DFT results

compound; symmetry; functional; remark; energy of mixing from La4O and Y4O in the Pm-3m structure [meV/atom]
La2Y2O; P4/mmm, no. 123; r2SCAN; doubtful: the cell and its end members may not have kept one structure; -66.33